Relaxed structures from a DFT study of the aqueous oxidation of the Ge-H bond of GeH(SiH3)2-H (a cluster model of SiGe) by H2O2 with HF; 3 further explicit waters, its parts already together, one-step oxidation

They can include metastable forms and fragments. Learned potentials proposed many of the starting structures.

The reactants' complex (1 F, 1 Ge, 17 H, 5 O and 2 Si atoms, singlet), relaxed in B3LYP-D4 in a continuum of water:
26
pbc="F F F"
Si 2.403 2.364 -0.776
Ge 1.376 1.331 1.12
Si 2.136 -0.917 1.42
H 1.71 2.149 2.388
O -3.153 0.393 -0.276
O -3.459 -0.785 -1.047
F -1.214 1.362 -1.906
O 0.017 -0.698 -2.048
O -1.931 -0.735 1.997
O -1.232 -2.17 -0.192
H 3.854 2.57 -0.523
H 1.784 3.683 -1.07
H 2.258 1.495 -1.973
H -0.156 1.356 0.951
H 1.326 -1.627 2.444
H 2.047 -1.667 0.14
H 3.555 -0.911 1.86
H -2.486 0.856 -0.84
H -2.724 -1.404 -0.799
H -0.651 0.5 -1.969
H -0.34 -1.291 -1.333
H 0.965 -0.591 -1.87
H -2.385 -0.192 1.315
H -1.246 -0.151 2.359
H -1.319 -1.79 0.718
H -1.136 -3.129 -0.091

The products' complex (1 F, 1 Ge, 17 H, 5 O and 2 Si atoms, singlet), relaxed in B3LYP-D4 in a continuum of water:
26
pbc="F F F"
Si -0.941 -2.842 2.021
Ge 0.406 -0.897 1.625
Si 2.699 -1.298 1.041
H -0.231 -0.546 -0.665
O -0.347 -0.03 0.174
O 0.785 2.16 -0.892
F 1.328 1.15 -2.98
O -2.641 1.414 0.287
O 0.173 -1.234 -2.222
O -1.539 3.539 -1.043
H -0.87 -3.734 0.836
H -0.442 -3.573 3.214
H -2.354 -2.44 2.245
H 0.256 0.16 2.737
H 3.354 -0.019 0.667
H 3.418 -1.904 2.191
H 2.753 -2.229 -0.115
H 0.003 2.768 -0.987
H 0.422 1.385 -0.38
H 1.091 1.634 -2.068
H -3.341 0.947 -0.193
H -1.854 0.812 0.253
H 0.854 -1.915 -2.108
H 0.647 -0.463 -2.603
H -1.595 4.325 -0.478
H -2.034 2.832 -0.557
